Calculated properties

| crystal | case | method | remark | log₁₀ of the rate of crossing the barrier from the gas, per free site, in s⁻¹, at p = 1 Torr and T = 400 °C | log₁₀ of the rate of crossing the barrier from the gas, per free site, in s⁻¹, at p = 1 Torr and T = 600 °C | log₁₀ of the rate of crossing the barrier from the gas, per free site, in s⁻¹, at p = 1 Torr and T = 800 °C | log₁₀ of the rate of crossing the barrier from the gas, per free site, in s⁻¹, at p = 1 Torr and T = 1000 °C | log10 of the rate constant in s⁻¹ from the adsorbed state at 400 °C | log10 of the rate constant in s⁻¹ from the adsorbed state at 600 °C |
|---|---|---|---|---|---|---|---|---|---|
| H/Si(110) | reaction BCl3(g) + H* → BCl2* + HCl(g) (exchange with a surface group; the two bonds swap partners) at a surface Si atom, lateral cell area of 1.25 nm² | transition-state theory on ωB97M-V//r2SCAN+rVV10 | not checked against measurements | -12.4 | -8.9 | -6.8 | -5.2 | -4.1 | -0.3 |